Calculated properties

clean InN(0001)-2×2 with In adatoms, reaction N2H4(g) → N2H3* + H* (dissociative adsorption; N2H3 goes to the In rest atom and H to the In adatom) at an adatom and the nearest rest atom (bare In and bare In), 1.30 nm² cell / r²SCAN+rVV10 (remark: its electronic state is in doubt) / length of the new N-In bond in the product: 2.14 Å / length of the new H-In bond in the product: 2.11 Å